First-principles data

Q: What does r²SCAN give for tetragonal K₂MnI₅Br (I4mm, #107)?
A: The DOS near EF (about ±0.2 eV) is 0.346 states/eV per atom, the spin polarization around the Fermi energy is 31.80 % and the highest spin magnetic moment among all atomic sites is 3.628 μ_B.

Task: estimate the DFT-LDA result for InGa4N3As2 (R3m).
Answer: DOS near EF (about ±0.2 eV) 0.121 states/eV per atom

Task: estimate the HSE result for trigonal SnSiGe₂ (P3m1, #156) (at 1.5 GPa).
Answer: DOS near EF (about ±0.2 eV) 0.013 states/eV per atom

Task: estimate the LDA (VWN) result for cubic IrCo₇ (Fm-3m, #225) (on the lattice of IrRh7).
Answer: DOS near EF (about ±0.2 eV) 1.487 states/eV per atom, spin polarization around the Fermi energy -71.72 % and highest spin magnetic moment among all atomic sites 1.935 μ_B